Computed values

| Formula | Space group | Case | Functional | Remark | Result | lab value |
|---|---|---|---|---|---|---|
| rhombohedral Fe3IrSi4 | No. 146 | - | DFT-PBEsol | - | density of states within about 0.2 eV of the Fermi level 0.709 states/eV per atom; spin polarisation near the Fermi level 32.79 %; shear modulus (Hill average) 111.2 GPa; Young's modulus (Hill average) 288.1 GPa; elastic constant C11 382.4 GPa; elastic constant C12 154.5 GPa | - |
| rhombohedral Ge5Sn2Te7 | No. 166 | -2% uniaxial deformation along [0001] | DFT-r2SCAN | - | energy relative to the unstrained cell 2.440 meV/atom; uniaxial stress, positive in tension -1.343 GPa | - |
| monoclinic Hf2NiSi2 | No. 12 | (001)-plane biaxial strain: +2.4%, cell clamped out of plane | HSE12s | - | calculated band gap 0.00 eV | - |
| monoclinic GaIn3O16P4 | No. 5 | - | DFT-r2SCAN | - | volume 9.5 Å³/atom | - |
| triclinic C14H14N4Se6 | No. 2 | - | HSE06+D3(BJ) | doubtful: it includes the strain energy of another functional's geometry | formation energy 0.09 eV/atom | - |
| PbSnS2 | Amm2 | - | GW (G0W0@r2SCAN) | - | calculated band gap 0.84 eV | PbSnS2 (Pnma): optical gap = 1.05 eV |
| tetragonal CoTa2 | No. 140 | (110)-plane biaxial strain: +2%, cell clamped out of plane | EAM (force field) | - | energy relative to the unstrained cell 13.53 meV/atom; mean in-plane stress, positive in tension 6.723 GPa | - |
| triclinic Ag2GeS3 | No. 1 | - | SOGGA | - | density of states within about 0.4 eV of the Fermi level 0.394 states/eV per atom | - |